First-principles data

When KSnNb2N5 [Pna21] (no spin) is calculated with r²SCAN, the formation energy is -0.6 eV per atom.